DFT results

With r2SCAN meta-GGA, we obtain for Zr2Hf3MgN6 (space group #12) a heat of formation of -1.84 eV/atom.

With r2SCAN+rVV10, we obtain for MoNb3Te8 (space group #6) a heat of formation of -0.48 eV/atom.

With r2SCAN meta-GGA, we obtain for NiCu2SiS4 (space group #42) a heat of formation of -0.54 eV/atom.

With r2SCAN meta-GGA, we obtain for GaCuTiGe (space group #129) a heat of formation of -0.34 eV/atom.

With r2SCAN meta-GGA, we obtain for NbCaO2N (space group #14) a heat of formation of -2.48 eV/atom.

With r2SCAN meta-GGA, we obtain for AlSc2Na3Se6 (space group #12) a heat of formation of -1.60 eV/atom.

With r2SCAN+rVV10, we obtain for K2TeSe (space group #62) a heat of formation of -1.08 eV/atom.

With r2SCAN+rVV10, we obtain for C7H5N4Tl (space group #15) a heat of formation of 0.08 eV/atom.

With r2SCAN meta-GGA, we obtain for In3Rh (space group #63) a heat of formation of -0.35 eV/atom.

Calculations on SnCu4Li3O8 (space group #12) with r2SCAN meta-GGA yield a heat of formation of -1.33 eV/atom.

Calculations on RuCo4Sc5 (space group #123) with r2SCAN meta-GGA yield a heat of formation of -0.36 eV/atom.

Calculations on CoGe (space group #62) with r2SCAN meta-GGA yield a heat of formation of -0.10 eV/atom.

Experiment gives Bi2U (P4/nmm) a formation enthalpy of -0.354 eV/atom (298 K). With r2SCAN+rVV10, we obtain for Bi2U (space group #129) a heat of formation of -0.27 eV/atom.

Calculations on SnAl2SrS6 (space group #15) with r2SCAN+rVV10 yield a heat of formation of -1.29 eV/atom.

With r2SCAN meta-GGA, we obtain for Hf4RhCu3 (space group Pmmm) a heat of formation of -0.30 eV/atom.

Calculations on Al2MnCa2Si4BO16 (space group #2) with r2SCAN+U yield a heat of formation of -3.07 eV/atom.

Calculations on SrSb3Te6 (space group #11) with r2SCAN+rVV10 yield a heat of formation of -0.44 eV/atom.

With r2SCAN meta-GGA, we obtain for PdFe2 (space group #227) a heat of formation of -0.01 eV/atom.

Calculations on Ra2MgP2 (space group Cmc21) with r2SCAN+rVV10 yield a heat of formation of -1.06 eV/atom.

With r2SCAN+rVV10, we obtain for AcTlOBr2 (space group #129) a heat of formation of -2.30 eV/atom.

With r2SCAN meta-GGA, we obtain for Cu2Mg4Ca3 (space group #12) a heat of formation of -0.01 eV/atom.

Calculations on Cr2Ce2Si2C (space group #12) with r2SCAN meta-GGA yield a heat of formation of -0.49 eV/atom.

Calculations on CdAg2Na2Cl6 (space group #12) with r2SCAN meta-GGA yield a heat of formation of -1.36 eV/atom.

Calculations on Sr2RuN3 (space group C2/c) with r2SCAN meta-GGA yield a heat of formation of -0.55 eV/atom.

With r2SCAN+rVV10, we obtain for Sn4Se3S2 (space group #12) a heat of formation of -0.42 eV/atom.

Calculations on NaTlSe2O8 (space group #12) with r2SCAN meta-GGA yield a heat of formation of -0.93 eV/atom.

With r2SCAN meta-GGA, we obtain for Co6Mg2C (space group #225) a heat of formation of 0.16 eV/atom.

Calculations on Cu3RhHf2 (space group #99) with r2SCAN meta-GGA yield a heat of formation of -0.37 eV/atom.

Calculations on Ga4Au4Ba (space group #137) with r2SCAN meta-GGA yield a heat of formation of -0.47 eV/atom.

Calculations on PuAcLa2O8 (space group #10) with r2SCAN+U yield a heat of formation of -3.27 eV/atom.

Calculations on Zn3Ni4Ge (space group #139) with r2SCAN meta-GGA yield a heat of formation of -0.24 eV/atom.

Calculations on ZnRuY3 (space group #69) with r2SCAN meta-GGA yield a heat of formation of -0.34 eV/atom.